## TiWN2 (space group P3m1), neutral W vacancy (site 2 of 2), 32-atom cell, from the pure elements
DFT-r2SCAN results
ΔE_f: 1.1 eV

## Sc3CoAg2 (space group Cmmm), neutral Ag vacancy (next to 6 Ag and 8 Sc), 36-atom cell, from the pure elements
DFT (LDA) results
remark: doubtful: it includes the strain energy of another functional's geometry
ΔE_f: 1.8 eV

## tetragonal Ti₂ZnGa (space group P4/mmm, No. 123), Ga_Ti⁰, 32-atom cell, from the pure elements
DFT-HSE06 results
remark: doubtful: it includes the strain energy of another functional's geometry
ΔE_f: 0.3 eV

## hexagonal Sc₃GeN₂ (space group P6₃/mmc, No. 194), Nᵢ⁰, 36-atom cell, from the pure elements
DFT-PBEsol results
ΔE_f: -0.1 eV

## orthorhombic ordered PbSe₀.₅Te₀.₅ (space group Pmm2, No. 25), Teᵢ⁰, 32-atom cell, from the pure elements
DFT-HSE06 results
remark: doubtful: it includes the strain energy of another functional's geometry
ΔE_f: 1.4 eV

## triclinic Pd₁₃Ni₂ (space group P1̄, No. 2), Pd_Ni⁰, 30-atom cell, Ni-rich
DFT-PBEsol results
ΔE_f: -0.1 eV

## MgZnSiO4 (space group C2/m), neutral Zn-on-Mg antisite (site 1 of 2), 28-atom cell, from the pure elements
DFT-r2SCAN results
ΔE_f: 3.1 eV

## Ca2Ni3GaGe4 (space group P-4m2), neutral Ni vacancy (5-fold site), 30-atom cell, from the pure elements
DFT (LDA) results
remark: doubtful: it includes the strain energy of another functional's geometry
ΔE_f: 1.1 eV

## rhombohedral Sr₂RuRhO₆ (space group R3̄, No. 148), Hᵢ⁰, 30-atom cell, from the pure elements
DFT-r2SCAN results
ΔE_f: 0.2 eV

## tetragonal La₂Cu₄Zn₃In (space group P4̄m2, No. 115), V_Cu⁰ (site 3 of 3), 30-atom cell, from the pure elements
PET-MAD-S 1.6 (machine-learned potential) results
ΔE_f: 0.4 eV

## orthorhombic TaNb₇N₅ (space group Amm2, No. 38), V_Nb⁰ (site 2 of 4), 26-atom cell, from the pure elements
DFT-HSE06 results
remark: doubtful: it includes the strain energy of another functional's geometry
ΔE_f: 2.3 eV

## Ta5WMo6 (space group Immm), neutral O interstitial, 24-atom cell, from the pure elements
DFT-PBEsol results
ΔE_f: -1.1 eV

## monoclinic ordered Mg₀.₂Hg₀.₈Te (space group Cm, No. 8), V_Te⁰ (site 2 of 5), 30-atom cell, from the pure elements
DFT-HSE06 results
remark: doubtful: it includes the strain energy of another functional's geometry
ΔE_f: 1.5 eV

## rhombohedral TlYbS₂ (space group R3̄m, No. 166), V_S⁰, 28-atom cell, from the pure elements
DFT-r2SCAN results
ΔE_f: 0.7 eV

## monoclinic Na₂HOBr (space group P2₁/m, No. 11), V_Na⁰ (4-fold site), 30-atom cell, from the pure elements
GAM results
remark: doubtful: it includes the strain energy of another functional's geometry
ΔE_f: 3.5 eV

## h-WO₃ (space group P6₃/mcm, No. 193), V_W⁰, 24-atom cell, O-rich
DFT-HSE06 results
remark: doubtful: it includes the strain energy of another functional's geometry
ΔE_f: 4.5 eV